Computed values

| crystal | space group | case | functional | mean outward shift of the defect site's first shell of neighbours [Å] | largest shift of a host atom [Å] |
|---|---|---|---|---|---|
| Cs₅CuO₂Te | No. 123 | neutral oxygen vacancy, 36-atom cell | DFT (r2SCAN) | 0.189 | 0.243 |